Crystal, Space group, Case, Method, Remark, Result
V15SiAl8C8, No. 156, -, SOGGA11, -, density of states within about 0.4 eV of the Fermi level 0.564 states/eV per atom
Ti3Nb3Ge4, Amm2, "neutral Ge vacancy (site 2 of 3), 40-atom cell", HSE06 hybrid DFT, -, density of states within about 0.4 eV of the Fermi level 0.361 states/eV per atom
MnFe2Co3Ni4, Pmm2, -, DFT (PBEsol), doubtful, density of states within about 0.4 eV of the Fermi level 1.160 states/eV per atom; spin polarisation near the Fermi level -40.30 %; shear modulus (Hill average) 119.3 GPa; Young's modulus (Hill average) 302.8 GPa; largest spin moment on one atom 2.630 μB; energy of mixing from MnFe5Ni4 and MnCo5Ni4 in the Pmmm structure 0.480 meV/atom
Ge5Si3C6, No. 8, "P on the Ge site (site 5 of 5), 1 out of 20", GFN1-xTB (tight binding), -, density of states within about 0.4 eV of the Fermi level 0.180 states/eV per atom
Ca4Zn2Al intermetallic, No. 166, -, DFT (PBEsol), -, density of states within about 0.4 eV of the Fermi level 0.673 states/eV per atom
WMoRu5Ag intermetallic, No. 38, -, r2SCAN meta-GGA, -, density of states within about 0.4 eV of the Fermi level 0.731 states/eV per atom
MgAg2Al2 intermetallic, No. 2, -, DFT (PBEsol), -, density of states within about 0.4 eV of the Fermi level 0.279 states/eV per atom
Sc2Ni5Cu5 intermetallic, No. 47, "neutral Sc vacancy (next to 10 Cu and 8 Ni), calculated in a cell of 24 atoms", r2SCAN+rVV10, -, density of states within about 0.4 eV of the Fermi level 0.729 states/eV per atom
BaMgZn2Ga2 intermetallic, No. 164, "Li on the Zn site, 1 out of 18", r2SCAN+SOC, -, density of states within about 0.4 eV of the Fermi level 0.418 states/eV per atom
MnCoPd2Ni8 intermetallic, No. 2, -, DFT-LDA, -, density of states within about 0.4 eV of the Fermi level 1.431 states/eV per atom; spin polarisation near the Fermi level -43.73 %; largest spin moment on one atom 3.202 μB
AgCu3, P4/mmm, "neutral Ag vacancy, 32-atom cell", DFT-LDA, -, density of states within about 0.4 eV of the Fermi level 0.290 states/eV per atom
Sc5Si3 (scandium silicide), No. 193, "Ba on the Sc site (8-fold site), 1 out of 20", HSE06 hybrid DFT, -, density of states within about 0.4 eV of the Fermi level 0.415 states/eV per atom